- PbPS3, sheet: LAK ionization potential (IP) 6.5 eV
- GeBi2Te4, two-dimensional structure, uniaxially strained by +2% along a shortest lattice vector, transverse dimensions unchanged: WC (remark: doubtful) ionization potential (IP) 4.7 eV
- WMoTe4, two-dimensional structure, under an in-plane biaxial strain of -0.8%: DFT (PBE) ionization potential (IP) 4.7 eV
- WSeTe, two-dimensional structure, under an in-plane biaxial strain of +2%: DFT (PBE) (remark: doubtful) ionization potential (IP) 4.6 eV
- Sb2Se2Te, sheet, +1.5% biaxial strain in its plane: DFT (LDA) (remark: doubtful) ionization potential (IP) 5.6 eV
- MnF2, two-dimensional structure: hybrid DFT (HSE06) ionization potential (IP) 7.8 eV
- Sb2Se3, sheet, -1% biaxial strain in its plane: PBEsol+D3 ionization potential (IP) 5.1 eV
- WS2, two-dimensional structure: DFT (r2SCAN) ionization potential (IP) 5.9 eV
- MoSSe, two-dimensional structure, under an in-plane biaxial strain of +4.8%: HSE06@PBE ionization potential (IP) 5.6 eV
- W2S3Se, two-dimensional structure, uniaxially strained in-plane by +1%, normal to a shortest lattice vector, remaining dimensions unchanged: optB88-vdW (remark: doubtful) ionization potential (IP) 5.6 eV
- Hf2TiS6, two-dimensional structure: rev-vdW-DF2 ionization potential (IP) 6.3 eV
- BiSbSe3, two-dimensional structure: r2SCAN+D4 (remark: doubtful) ionization potential (IP) 5.9 eV
- YCl3, sheet: DFT (r2SCAN) ionization potential (IP) 8.8 eV
- In2Ga2SSe3, two-dimensional structure: HSE06@PBE (remark: doubtful) ionization potential (IP) 6.6 eV
- GeS, two-dimensional structure: DFT (PBE) (remark: doubtful: it relaxed to a cell whose proportions differ from the given one's by over 8%) ionization potential (IP) 5.1 eV
- BiSbS3, two-dimensional structure: HSE06@PBE ionization potential (IP) 6.3 eV
- SrBi2Se4, two-dimensional structure: revPBE+D3 ionization potential (IP) 6.1 eV
- AlSe, sheet, +0.75% uniaxial strain along a shortest lattice vector: HSE06@PBE ionization potential (IP) 5.5 eV
- GeGaSbTe4, two-dimensional structure, under an in-plane biaxial strain of +3.6%: DFT (PBEsol) (remark: doubtful) ionization potential (IP) 4.6 eV
- InCl3, two-dimensional structure: DFT (LDA) ionization potential (IP) 8.3 eV
- Ga2SeS, two-dimensional structure, under an in-plane biaxial strain of +3%: HSE06@PBE ionization potential (IP) 6.3 eV
- ZrS2, two-dimensional structure, under an in-plane biaxial strain of -1%: HSE06@PBE ionization potential (IP) 6.9 eV
- WSSe, two-dimensional structure: hybrid DFT (HSE06) (remark: doubtful) ionization potential (IP) 6.2 eV
- Bi2InSbTe6, two-dimensional structure: HSE06@PBE (remark: doubtful) ionization potential (IP) 5.3 eV